DFT results

crystal; case; method; result
Zr(OH)3-OZr(OH)3 cluster model of ZrO2 at the third transition state of zirconium–oxygen bond scission by HF2⁻ in water; "6 further explicit waters, etchant at 1 mol/L, a path on which the metal first binds the new group; at this point: Zr-O forms and Zr-O breaks"; B3LYP-D4/C-PCM; "Zr-O distance (bond to the leaving group) 3.041 Å; magnitude of the imaginary frequency 76 cm-1; Zr-O distance (forming bond) 2.307 Å; angle between the forming bond and the bond to the leaving group 54 degrees"
the third transition state in the aqueous cleavage of the Zr-O bond of Zr(OH)3-OZr(OH)3 (a cluster model of ZrO2) by F⁻; "2 further explicit waters, etchant at 1 mol/L, a path on which the metal first binds the new group; at this point: Zr-O breaks"; B3LYP-D4/C-PCM; "Zr-O distance (bond to the leaving group) 3.314 Å; magnitude of the imaginary frequency 75 cm-1"
first transition state for Zr–O bond cleavage in Zr(OH)F2-OZr(OH)3 (ZrO2 cluster model) by HCl in water; "3 further explicit waters, etchant at 1 mol/L, its parts already together, a path on which the metal first binds the new group; at this point: Zr-Cl forms"; B3LYP-D4/C-PCM; "Zr-O distance (bond to the leaving group) 2.101 Å; magnitude of the imaginary frequency 73 cm-1; Zr-Cl distance (forming bond) 3.431 Å; angle between the forming bond and the bond to the leaving group 75 degrees"